DFT results

1. Ca3Pd2Sn3 [C2/m]: PBEsol closest atom–atom distance 2.653 Å
2. monoclinic TlFeSe2 [C2/m]: PBEsol (remark: not the ground state; doubtful) closest atom–atom distance 2.230 Å
3. monoclinic VGe2O6 [C2/c]: PBEsol closest atom–atom distance 1.744 Å
4. W4B3 [C2/m]: r²SCAN closest atom–atom distance 1.834 Å
5. Ac2Cu2O5 [C2/m]: r²SCAN closest atom–atom distance 1.849 Å
6. monoclinic Ti3C2O [C2/m]: r²SCAN closest atom–atom distance 2.092 Å
7. monoclinic Sc4STe5 [C2/m]: r²SCAN closest atom–atom distance 2.776 Å
8. monoclinic AgGaOS [P21/c]: r²SCAN closest atom–atom distance 1.863 Å
9. Sc5GeSe5 [C2/m]: r²SCAN closest atom–atom distance 2.664 Å
10. monoclinic Na2TlAs [P21/m]: HSE06 closest atom–atom distance 2.925 Å
11. monoclinic Ba2Bi2O2Te3 [C2/m]: r²SCAN closest atom–atom distance 2.106 Å
12. double perovskite La2ZnIrO6: HSE06 closest atom–atom distance 1.986 Å
13. monoclinic In3GaN2As2 [Cm]: r²SCAN closest atom–atom distance 1.988 Å
14. monoclinic CoFe2Se4 [C2/m]: PBEsol closest atom–atom distance 2.308 Å
15. monoclinic InAlPAs [Cm]: HSE06 closest atom–atom distance 2.377 Å
16. monoclinic RbSmC2O6 [C2/c]: PBEsol closest atom–atom distance 1.273 Å
17. monoclinic Ga3Al2As3Sb2 [Cm]: HSE06 closest atom–atom distance 2.462 Å
18. monoclinic La2PtSi2 [C2/m]: PBEsol closest atom–atom distance 2.376 Å
19. YNb2O6 [C2/m]: r²SCAN closest atom–atom distance 1.873 Å
20. monoclinic InAl2P3 [Cc]: HSE06 closest atom–atom distance 2.358 Å
21. W4Ni3 [Cm]: r²SCAN closest atom–atom distance 2.559 Å
22. monoclinic Ba2Mg3Pt2 [C2/m]: r²SCAN closest atom–atom distance 2.728 Å
23. monoclinic MgAg8In2 [C2/m]: r²SCAN closest atom–atom distance 2.875 Å
24. NiAuSn3 [P21/c]: r²SCAN closest atom–atom distance 2.539 Å
25. monoclinic Sr2LuNbO6 [P21/c]: HSE06 closest atom–atom distance 1.985 Å
26. monoclinic LaY5Bi6 [C2/m]: r²SCAN closest atom–atom distance 3.133 Å
27. Zr3InC [C2/m]: r²SCAN closest atom–atom distance 2.222 Å
28. monoclinic TiTaO4 [P2/c]: r²SCAN closest atom–atom distance 1.901 Å
29. Fe2Pd8Sb [C2/m]: r²SCAN closest atom–atom distance 2.556 Å
30. monoclinic TiAl6 [C2/m]: r²SCAN closest atom–atom distance 2.742 Å
31. monoclinic Ba2NbN3 [C2/c]: HSE06 closest atom–atom distance 1.888 Å
32. monoclinic Tl2HSBr [P21/m]: r²SCAN closest atom–atom distance 1.348 Å